Calculated properties

Crystal	Symmetry	Theory	Rb–neighbour distance averaged over the 9 closest atoms [Å]
Rb3KC4O4	Amm2	HSE	3.010
orthorhombic RbKC<sub>2</sub>O<sub>2</sub>	Cmcm	HSE	2.985